CuBaSeF(100) surface (P4/nmm), 8.3 Å slab
functional: HSE06
electron affinity: 1.61 eV

As₄Se₃SBr₄ (Cm)
functional: PET-OMat-S+D3(BJ) (machine-learned potential)
formation energy: -0.42 eV/atom

Tl₄SSe (P-1)
functional: PBEsol
lattice constant a: 4.306 Å
density: 8.554 g/cm³
mean distance to the nearest neighbour: 2.918 Å
mean distance from Se to its 6 nearest neighbours: 2.998 Å

BaRh2F12 (P-1), neutral F vacancy (site 5 of 6), 30-atom cell
functional: HSE06+D3(BJ)
theoretical gap between filled and empty levels: 0.971 eV
net spin moment of the cell: 7 μB
largest spin moment on one atom: 1.128 μB

CoAuS₂ (P6₃/mmc)
functional: SevenNet-l3i5 (machine-learned potential)
remark: without LO-TO splitting
highest zone-center phonon: 451 cm-1

Mn₂Li₁₄O₉ (P-3)
functional: PBEsol
volume: 9.2 Å³/atom

CdHg2ZnTe4 (P-42m), Sb substituting for Zn, 1 in 4
functional: vdW-DF2
remark: doubtful: it includes the strain energy of another functional's geometry
substitution energy: 1.41 eV

Y₄SeS₂(11-20) surface (R-3m), 9.6 Å slab
functional: HSE06
work function: 2.73 eV

Sc8As3PTe3 (R-3m), neutral Sc vacancy (5-fold site), 30-atom cell
functional: r2SCAN
remark: doubtful: the average over energy may be far from the value at the Fermi level itself, and can even change the other way
density of states within about 0.4 eV of the Fermi level: 0.533 states/eV per atom

Bi₃LiO₄At₂(110) surface (Amm2), 5.9 Å slab
functional: r2SCAN
ionization potential: 4.79 eV

MgY2Se3 (I4/mmm), (001) surface, 8.6 Å film
functional: HSE06
theoretical band gap: 0.00 eV

Zr₆CO (R32), Nᵢ⁰, pure-element reservoirs, 32-atom supercell
functional: PBEsol
formation energy: -3.80 eV

Ti3Ir2NiGa3 (P-62m), (10-10) surface, 18.4 Å film
functional: r2SCAN
mean distance to the nearest neighbour: 2.534 Å
distance between the film's outermost nuclei: 16.60 Å
shortest distance between two atoms: 2.420 Å

HfZr4NbN6 (P3m1), P substituting for N (site 6 of 6), 1 in 18
functional: PBEsol
substitution energy: 2.72 eV

VAlO₄ (P2/c), Va_O⁰ (next to 1 Al and 2 V), pure-element reservoirs, 24-atom supercell
functional: HSE06
formation energy: 2.52 eV

Al₃PdSc₃Si₂ (P31m), As_Si, 1 out of 6
functional: AM05
remark: doubtful: the average over energy may be far from the value at the Fermi level itself, and can even change the other way
density of states within about 0.4 eV of the Fermi level: 0.458 states/eV per atom